Computed values

GdCd2 in P6/mmm, (11-20) surface, 7.4 Å film
functional: DFT-PBEsol
average distance from each atom to its closest neighbor: 2.993 Å
slab thickness between the outermost nuclei: 5.093 Å
shortest nearest-neighbor distance: 2.856 Å

TlMnSbI6(11-20) surface in P312, 7.5 Å film
functional: hybrid DFT (HSE06)
average distance from each atom to its closest neighbor: 2.809 Å
slab thickness between the outermost nuclei: 6.923 Å
shortest nearest-neighbor distance: 2.657 Å

ScPt3Ga3 in R-3, (10-11) surface, 11.0 Å film
functional: DFT (r2SCAN)
average distance from each atom to its closest neighbor: 2.528 Å
slab thickness between the outermost nuclei: 9.992 Å
shortest nearest-neighbor distance: 2.469 Å

GaTeSiAs in P3m1, atomically thin sheet, 1 layer
functional: HSE06+D3
average distance from each atom to its closest neighbor: 2.454 Å
out-of-plane distance between the outermost atoms: 4.761 Å
lattice parameter a: 3.848 Å

Sn2GeSe6 in C2/m, atomically thin sheet, 2 layers
functional: r²SCAN+D3(BJ)
average distance from each atom to its closest neighbor: 2.630 Å
out-of-plane distance between the outermost atoms: 9.438 Å
average interlayer spacing: 6.208 Å

KPb2C2O6F in P63/mmc, atomically thin sheet, 2 layers
functional: HSE06+D3
average distance from each atom to its closest neighbor: 1.657 Å
out-of-plane distance between the outermost atoms: 11.69 Å
average interlayer spacing: 7.062 Å

NbCrSi in P-62m, (10-10) surface, 17.1 Å film
functional: DFT-PBEsol
average distance from each atom to its closest neighbor: 2.453 Å
slab thickness between the outermost nuclei: 15.62 Å
shortest nearest-neighbor distance: 2.317 Å

PtZn3(100) surface in I4/mmm, 7.5 Å film
functional: DFT (r2SCAN)
average distance from each atom to its closest neighbor: 2.596 Å
slab thickness between the outermost nuclei: 5.723 Å
shortest nearest-neighbor distance: 2.566 Å